First-principles data

At the PBEsol on HSE06 geometries level, a zinc–vacancy defect pair (Zn_Al–V_Al) in AlN (aluminum nitride) (charge -1, spin 3/2, about Cs symmetry, nucleus: Al with 4 N at 1.86 to 1.89 Å, 5.02 Å from the atom with the most spin, mean of 2 alike) shows a ²⁷Al nuclear quadrupole coupling constant (NQCC) of -3.14 MHz and a site spin magnetisation (Voronoi-cell integration) of 0.002 electrons.

According to PBEsol on HSE06 geometries, a lanthanum–vacancy defect pair (La_Al–V_O) in α-aluminum oxide in No. 167 (charge +1, spin 1/2, about C1 symmetry, nucleus: Al with 5 O at 1.74 to 1.98 Å, 3.86 Å from the atom with the most spin) has a ²⁷Al nuclear quadrupole coupling constant (NQCC) of 6.13 MHz and a site spin magnetisation (Voronoi-cell integration) of 0.067 electrons.